compound	system	functional	Hf-N distance (breaking bond) [Å]	Hf-N Mayer bond order (breaking bond)	H-O distance (breaking bond) [Å]	H-O Mayer bond order (breaking bond)	Hf-O distance (forming bond) [Å]	Hf-O Mayer bond order (forming bond)
transition state of the gas-phase protolysis Hf(N(CH3)2)4 + CH3CH(CH3)OH → Hf(CH3CH(CH3)O)(N(CH3)2)3 + HN(CH3)2	on the singlet potential energy surface	ωB97X-D3(BJ)	2.21	0.69	1.08	0.64	2.28	0.42